Simulation summary

Formula & Symmetry & Theory & Remark & Result \\
\hline
La5Te7 (12-1) & P-1 & r2SCAN & on (12−1), O next to La, H to La and Te & barrier to splitting adsorbed H2O in r2SCAN 0.84 eV; transition-state energy for splitting H2O in r2SCAN -0.022 eV \\
L12 AlNi3 (111) & - & r2SCAN & on (111), O next to Al, H to Al and Ni & barrier to splitting adsorbed H2O in r2SCAN 0.47 eV; barrier to splitting gaseous H2O in r2SCAN 0.16 eV; transition-state energy for splitting H2O in r2SCAN 0.155 eV \\